K3TaNb2O9 (space group P4mm) by MACE-MPA-0 (machine-learned potential) → lowest ω_opt(Γ) (< 0 if imaginary) -129.6 cm⁻¹
PbZnSeTe (space group R3m) by PBE (remark: doubtful: the cell is unstable against strain in DFT) → elastic stiffness c11 53.21 GPa, elastic stiffness c12 20.39 GPa, elastic stiffness c13 13.51 GPa, elastic stiffness c33 29.84 GPa, elastic stiffness c44 -9.08 GPa
ScMg2Se3F (space group P-6m2), -1.5% biaxial strain in the (0001) plane by WC → volume per atom 18.0 A^3/atom
GeSn2N4 (space group I-42d), at p = 8 GPa by r2SCAN+rVV10 → volume per atom 12.0 A^3/atom